slab model of the tetragonal Hf0.5Zr0.5O2 (001) surface (P42/nmc, free-standing, 6 cation layers), indexed on a 3.6 × 3.6 × 5.2 Å cell, Hf and Zr in alternate planes, with 2 NH3 taken up on each face per 26 Å² cell by r²SCAN+rVV10 (remark: not checked against measurements; it may have no barrier to the lower form; only metastable) → effective coordination number in cation layer 1 (counted from the surface, mean of both faces) 5.55, effective coordination number in cation layer 2 (counted from the surface, mean of both faces) 6.1, effective coordination number in cation layer 3 (counted from the surface, mean of both faces) 6.4